First-principles data

DFT (r2SCAN) predicts that Sb-site-doped InSb (F-43m) with 2.3×10²⁰ Te atoms per cm³ (1.56% of that sublattice) (periodic array of neutral dopants, at the undoped r2SCAN+rVV10 lattice, no spin-orbit coupling) (remark: the same calculation in HSE06 missed its lab check) has a calculated doped-minus-undoped band gap difference using the host-like band edges of -0.007 eV.

LAK on r2SCAN geometries gives Si (Fd-3m) with Be on 0.781% of the Si sites (3.9×10²⁰ cm⁻³) (periodic array of neutral dopants, at the undoped r2SCAN lattice, no spin-orbit coupling) (remark: the same calculation in HSE06 missed its lab check) a calculated doped-minus-undoped band gap difference using the host-like band edges of -0.106 eV.

LAK on r2SCAN geometries predicts that hexagonal ZnO (P63mc) in which Br substitutes for 1.39% of the O (dopant concentration 5.9×10²⁰ cm⁻³) (periodic array of neutral dopants, at the undoped r2SCAN lattice, no spin-orbit coupling) (remark: the same calculation in HSE06 missed its lab check) has a calculated doped-minus-undoped band gap difference using the host-like band edges of 0.019 eV.

LAK on r2SCAN geometries predicts that InGaZnO4 (space group R3m) with 6.25% Ta substitution on the Zn sublattice (7.7×10²⁰ cm⁻³) (crystal with Ga and Zn in separate layers, periodic array of neutral dopants, at the undoped r2SCAN lattice, site symmetry m, no spin-orbit coupling) (remark: the same calculation in HSE06 missed its lab check) has a calculated doped-minus-undoped band gap difference using the host-like band edges of 0.009 eV.

DFT (r2SCAN) gives Ge-doped AlP (F-43m, 6.25% of Al sites substituted, 1.5×10²¹ cm⁻³) (periodic array of neutral dopants, at the undoped r2SCAN lattice, no spin-orbit coupling) (remark: the same calculation in HSE06 missed its lab check; its carriers are neither clearly free nor bound) a calculated doped-minus-undoped band gap difference using the host-like band edges of -0.009 eV.

TASK on r2SCAN geometries predicts that F-doped rutile GeO2 (P42/mnm) with 3.12% of the O sites substituted (2.2×10²¹ cm⁻³) (periodic array of neutral dopants, at the undoped r2SCAN lattice, no spin-orbit coupling) (remark: the same calculation in HSE06 missed its lab check) has a calculated doped-minus-undoped band gap difference using the host-like band edges of -0.100 eV.

r2SCAN on r2SCAN+rVV10 geometries gives HfS2 in space group P-3m1 doped to 1.7×10²¹ cm⁻³ with N on the S sublattice (5.56% of sites) (bulk layered crystal, periodic array of neutral dopants, at the undoped r2SCAN+rVV10 lattice, no spin-orbit coupling) (remark: the same calculation in HSE06 missed its lab check) a calculated doped-minus-undoped band gap difference using the host-like band edges of 0.265 eV.

HSE06 on r2SCAN geometries predicts that zinc-blende SiC (3C, F-43m) with 3.12% Se substitution on the C sublattice (1.5×10²¹ dopants/cm³) (periodic array of neutral dopants, at the undoped r2SCAN lattice, no spin-orbit coupling) (remark: this method missed its lab check) has a calculated doped-minus-undoped band gap difference using the host-like band edges of -0.173 eV.

LAK on r2SCAN geometries gives cubic SrTiO3 (Pm-3m) with Zr on 12.5% of the Ti sites (2.1×10²¹ cm⁻³) (periodic array of neutral dopants, at the undoped r2SCAN lattice, no spin-orbit coupling) (remark: the same calculation in HSE06 missed its lab check; forms that distort the whole host were lower) a calculated doped-minus-undoped band gap difference using the host-like band edges of 0.110 eV.

HSE06 on r2SCAN geometries predicts that tin-doped diamond (Fd-3m, 0.781% of C sites substituted, 1.4×10²¹ cm⁻³) (periodic array of neutral dopants, at the undoped r2SCAN lattice, no spin-orbit coupling) (remark: this method missed its lab check) has a calculated doped-minus-undoped band gap difference using the host-like band edges of -0.433 eV.

HSE06 on r2SCAN geometries predicts that GaP (F-43m) with Zn on 6.25% of the Ga sites (1.5×10²¹ cm⁻³) (periodic array of neutral dopants, at the undoped r2SCAN lattice, no spin-orbit coupling) (remark: this method missed its lab check) has a calculated doped-minus-undoped band gap difference using the host-like band edges of -0.046 eV.

r2SCAN on r2SCAN+rVV10 geometries gives 2H-MoSe2 (P63/mmc) with S on 2.08% of the Se sites (6.7×10²⁰ cm⁻³) (bulk layered crystal, periodic array of neutral dopants, at the undoped r2SCAN+rVV10 lattice, no spin-orbit coupling) (remark: the same calculation in HSE06 missed its lab check) a calculated doped-minus-undoped band gap difference using the host-like band edges of 0.001 eV.

TASK on r2SCAN+rVV10 geometries predicts that HfS2 (P-3m1) with P on 1.04% of the S sites (3.1×10²⁰ cm⁻³) (bulk layered crystal, periodic array of neutral dopants, at the undoped r2SCAN+rVV10 lattice, no spin-orbit coupling) (remark: not checked against measurements; other states lie between the host-like edges) has a calculated doped-minus-undoped band gap difference using the host-like band edges of -0.014 eV.

TASK on r2SCAN geometries gives heavily doped Ge (Fd-3m) with Cd substituting for 0.781% of the host atoms (3.4×10²⁰ cm⁻³) (periodic array of neutral dopants, at the undoped r2SCAN lattice, no spin-orbit coupling, conduction band edge taken at L) (remark: the same calculation in HSE06 missed its lab check; the band edge that is followed isn't the host's outermost in this method) a calculated doped-minus-undoped band gap difference using the host-like band edges of -0.178 eV.

TASK on r2SCAN geometries predicts that Bi-doped Si3Ge (P-4m2, 3.12% of Ge sites substituted, 3.8×10²⁰ cm⁻³) (ordered alloy, periodic array of neutral dopants, at the undoped r2SCAN lattice, no spin-orbit coupling) (remark: the same calculation in HSE06 missed its lab check) has a calculated doped-minus-undoped band gap difference using the host-like band edges of -0.150 eV.

LAK on r2SCAN+rVV10 geometries predicts that γ-InSe (R3m) doped with As on 2% of the Se sites (3.4×10²⁰ cm⁻³) (bulk layered crystal, periodic array of neutral dopants, site beside 3 In (in its layer's lower half, along z), at the undoped r2SCAN+rVV10 lattice, site symmetry 3m, no spin-orbit coupling) (remark: the same calculation in HSE06 missed its lab check; another form is close in energy, and other methods may prefer it) has a calculated doped-minus-undoped band gap difference using the host-like band edges of -0.066 eV.

HSE06 on r2SCAN geometries predicts that P-doped ZnO (P63mc, 2.78% of Zn sites substituted, 1.2×10²¹ cm⁻³) (periodic array of neutral dopants, at the undoped r2SCAN lattice, site symmetry m, no spin-orbit coupling) (remark: this method missed its lab check; another form is close in energy, and other methods may prefer it) has a calculated doped-minus-undoped band gap difference using the host-like band edges of 0.098 eV.

TASK on r2SCAN geometries gives SiGe (F-43m) with Pb on 1.56% of the Si sites (3.7×10²⁰ cm⁻³) (ordered alloy, periodic array of neutral dopants, at the undoped r2SCAN lattice, no spin-orbit coupling) (remark: the same calculation in HSE06 missed its lab check) a calculated doped-minus-undoped band gap difference using the host-like band edges of -0.040 eV.

DFT (r2SCAN) predicts that Sb-site-doped InSb (F-43m) with 4.5×10²⁰ N atoms per cm³ (3.12% of that sublattice) (periodic array of neutral dopants, at the undoped r2SCAN+rVV10 lattice, no spin-orbit coupling) (remark: the same calculation in HSE06 missed its lab check; the doped cell's gap is inverted; the doped cell is a semimetal) has a calculated doped-minus-undoped band gap difference using the host-like band edges of -0.512 eV.